First-principles data

compound	space group	theory	shear modulus [GPa]	Young's modulus [GPa]
triclinic KTl₃MnV₂TeO₁₂	P1, #1	r2SCAN+rVV10	16	42
orthorhombic CsLi₄AlAs₂S	Cmce, #64	r2SCAN+rVV10	27	63
cubic K₂SiF₆	-	r2SCAN	12	31
rhombohedral sodium actinium telluride (NaAcTe₂)	R3̄m, #166	r2SCAN+rVV10	17	42
orthorhombic ZrGeSi	Cmcm, #63	PBEsol	91	222
Ti6N7	P-3m1	r2SCAN+rVV10	186	460
Dy3InSe6	Pnnm	r2SCAN	35	90
tetragonal Sr₄As₂Se	I4̄2d, #122	r2SCAN	25	61
beta-MoGe₂	I4/mmm, #139	r2SCAN+rVV10	155	363
HfZr3N4	Pm-3m	r2SCAN	161	403
orthorhombic Hf-Ga compound HfGa	Cmcm, #63	PBEsol	78	195
monoclinic Na₂(NH₃)H₂	Cm, #8	r2SCAN+rVV10	8	21
brownmillerite Sr₂In₂O₅	Ima2, #46	r2SCAN	46	121
orthorhombic yttrium silicide (Y₃Si)	Pnma, #62	r2SCAN	37	91
hexagonal Rb₃MgScHfO₆	P6̄c2, #188	r2SCAN+rVV10	62	155
rhombohedral rhodium platinum arsenide (Rh₁₂Pt₂As₇)	R3̄, #148	r2SCAN	80	212
triclinic zirconium molybdenum oxide (Zr₂MoO₆)	P1̄, #2	r2SCAN+U	107	279
trigonal TiW₇Se₈S₈	P3m1, #156	r2SCAN+D4	34	84
triclinic TlGa₅(OH)₆F₁₂	P1̄, #2	r2SCAN	44	108
trigonal tantalum zinc nitride (Ta₂ZnN)	P3̄m1, #164	r2SCAN	106	272
orthorhombic scandium palladium germanide (Sc₅PdGe₂)	Cmcm, #63	r2SCAN	53	133
olivine MgNiSiO₄	-	r2SCAN+U	79	201
trigonal aluminum niobium telluride (AlNbTe₂)	P3̄m1, #164	PBEsol	43	102
rhombohedral calcium lanthanum antimonide (Ca₃LaSb₃)	R3̄, #148	r2SCAN+rVV10	19	49